Simulation summary

amorphous GaZnO_x (Ga/Zn = 5/1), Ga atom (bonded to 4 O; 2.21 Å from the defect) at an O vacancy with one H 2.0 Å away (charge -1; as H on metal; the missing O was bonded to 3 Ga; the metals nearest to the vacant site are Ga at 1.2 Å, Ga at 1.5 Å, Ga at 2.9 Å, Ga at 3.3 Å and Ga at 3.5 Å) by r²SCAN (remark: such values missed their lab check; a learned potential made the glass; metals trap two of the electrons; includes a lasting rearrangement of the glass) => ⁷¹Ga QCC (C_Q) -15.9 MHz, quadrupolar asymmetry 0.86
amorphous In-Ga-Zn-O (In:Ga:Zn = 1:4:1), Ga atom (bonded to 5 O; to 4 O without the defect; 3.55 Å from the defect) at interstitial H (charge -1; as a hydroxyl; nearest metals Ga at 2.4 Å, Ga at 2.5 Å, Ga at 2.6 Å, Ga at 3.0 Å and In at 3.1 Å) by HSE06 on r2SCAN geometries (remark: such values missed their lab check; a learned potential made the glass; metals trap two of the electrons, and in HSE06 such forms are almost never as stable as charge +1) => ⁷¹Ga QCC (C_Q) 15.3 MHz
Ga₂O₃ in the amorphous state, Ga atom (bonded to 4 O; 3.90 Å from the defect) at an O vacancy with one H 3.0 Å away (charge -1; as H on metal; the missing O was bonded to 3 Ga; the metals nearest to the vacant site are Ga at 1.0 Å, Ga at 1.8 Å, Ga at 2.5 Å, Ga at 3.0 Å and Ga at 3.2 Å) by LAK on r2SCAN geometries (remark: such values missed their lab check; a learned potential made the glass; metals trap two of the electrons; includes a lasting rearrangement of the glass; the sign means little, as η is near 1) => ⁷¹Ga QCC (C_Q) -12.0 MHz
amorphous InGaO_x (In/Ga = 1/5), Ga atom (bonded to 4 O; to 5 O without the defect; 3.69 Å from the defect) at an O vacancy (charge +2; the missing O was bonded to 1 In and 2 Ga; nearest metals Ga at 2.5 Å, In at 2.7 Å, In at 3.4 Å, Ga at 3.6 Å and Ga at 3.7 Å) by r²SCAN (remark: such values missed their lab check; a learned potential made the glass; includes a lasting rearrangement of the glass) => ⁷¹Ga QCC (C_Q) -26.4 MHz, quadrupolar asymmetry 0.80